When the (40-43) surface of Ru in P63/mmc (unreconstructed, terrace ending in a close pair of planes, vicinal to (10-11), second lowest-energy edge termination in PBEsol, whose least coordinated atom is Ru with 6 neighbours) is calculated with GGA-PBEsol (remark: not checked against measurements), the WF is 4.82 eV. Measurements on Ru (hexagonal close packed, P63/mmc) find a work function of 4.71 eV.